Au7 Ga2 In2 (C2/m) | DFT-PBEsol | elastic Debye temperature: 150.1 K
MgGa2Te4 (Ama2) | DFT-r2SCAN | elastic Debye temperature: 187.8 K
Mg2Sn3O8 (C2/m) | DFT-PBEsol | elastic Debye temperature: 441.2 K
Mg2CoPN4 (I-42m) | MACE-MPA-0 (machine-learned potential) | elastic Debye temperature: 637.5 K
Ga2 Mg1 N4 Si1 (I-42m) | DFT-r2SCAN | elastic Debye temperature: 727.0 K
B2 Mg1 S4 (I4/m) | DFT-r2SCAN | elastic Debye temperature: 453.7 K
Co1 Ga2 Ta1 (Cmcm) | DFT-HSE06 | elastic Debye temperature: 356.2 K
Ti2InSi (P4/mmm), on the lattice of Ti2InGa | DFT-PBEsol | elastic Debye temperature: 336.6 K